[DFT-r2SCAN] Ca₂Sc₃Sn₄ (P2₁/c, No. 14): mean Ca Bader volume = 15.3 Å^3, mean Sc Bader volume = 13.5 Å^3, mean Sn Bader volume = 40.9 Å^3
[DFT-r2SCAN] Ba₅In₃Ga₂Sn (P6̄m2, No. 187): mean atoms-in-molecules (AIM) charge on Ba = 1.12 e, mean atoms-in-molecules (AIM) charge on In = -0.50 e, mean atoms-in-molecules (AIM) charge on Ga = -0.95 e, mean atoms-in-molecules (AIM) charge on Sn = -2.16 e